Computed values

| crystal | symmetry | system | functional | remark | result | experiment |
|---|---|---|---|---|---|---|
| TiMoN2 | P-3m1, no. 164 | - | DFT-PBEsol | doubtful | density of states within about 0.2 eV of the Fermi level 0.259 states/eV per atom | - |
| wurtzite AlP | - | - | r²SCAN+D3(BJ) | without LO-TO splitting | highest zone-center phonon frequency 445 cm-1 | - |
| D022 TiAl3 | I4/mmm, no. 139 | uniaxial strain ∥ [110]: -2.4% | DFT-PBE | - | lowest optical phonon at the zone centre (negative if imaginary) 197.5 cm⁻¹ | - |
| MgZnTe2 | P3m1, no. 156 | +2.4% (0001) biaxial strain | DFT-PBEsol | - | hole mass (harmonic mean over directions) 0.315 m_e; energy relative to the unstrained cell 7.384 meV/atom; mean in-plane stress, positive in tension 1.734 GPa | - |
| NaPd3 | I4/mmm | +1% biaxial strain in the (001) plane | DFT (LDA) | - | density of states within about 0.2 eV of the Fermi level 1.206 states/eV per atom; mean Fermi velocity 1.995 10⁵ m/s | - |
| TiO2 | P3221 | -2.4% biaxial strain in the (11-20) plane | DFT (r2SCAN) | doubtful | hole mass (harmonic mean over directions) 1.833 m_e | unstrained TiO2 (anatase, I41/amd): hole mass = 0.8 m_e (298 K) |
| AlInPAs | R3m | -0.8% biaxial strain in the (11-20) plane | PET-OMat-S (machine-learned potential) | - | energy relative to the unstrained cell 1.247 meV/atom; mean in-plane stress, positive in tension -1.029 GPa | - |
| TaSi7C8 | R3m, no. 160 | - | SevenNet-0 (machine-learned potential) | - | shear modulus (Hill average) 104.8 GPa; Young's modulus (Hill average) 268.6 GPa; elastic constant C11 366.1 GPa; elastic constant C12 128.1 GPa; elastic constant C13 112.0 GPa; elastic constant C33 407.0 GPa | - |
| Pt3PdSiGe3 | Pm, no. 6 | - | DFT-PBEsol | - | mean distance from the Pd site to its 10 nearest neighbours 2.727 Å | - |
| Pb2STe | R-3m | - | MACE-MPA-0 (machine-learned potential) | - | volume 31.3 Å³/atom | - |
| WMoSe3Te | P3m1, no. 156 | - | PET-MAD-S 1.6 (machine-learned potential) | doubtful: it includes the strain energy of another functional's geometry | formation energy -0.50 eV/atom | - |
| Al2NP | P3m1 | +2.25% shear strain between [0001] and [1-100] | DFT-PBEsol | without LO-TO splitting | highest zone-center phonon frequency 646 cm-1 | - |
| CdHgTe2 | P3m1, no. 156 | -2% (0001) biaxial strain | hybrid DFT (HSE06) | - | computed band gap 0.42 eV | - |
| spinel Sn3N4 | Fd-3m | - | DFT-PBEsol | doubtful | elastic constant C12 133.1 GPa; Poisson's ratio (Hill average) 0.265; longitudinal speed of sound in a polycrystal 6.448 km/s | - |
| BaSrRu2O6 | P4/mmm, no. 123 | - | SevenNet-0 (machine-learned potential) | - | elastic constant C44 61.71 GPa; Poisson's ratio (Hill average) 0.337; longitudinal speed of sound in a polycrystal 5.622 km/s; transverse speed of sound in a polycrystal 2.788 km/s; elastic Debye temperature 396.0 K | - |
| Sn3ZnO4 | R3m, no. 160 | at 1 gigapascals | rev-vdW-DF2 | - | hole mass (harmonic mean over directions) 1.383 m_e | - |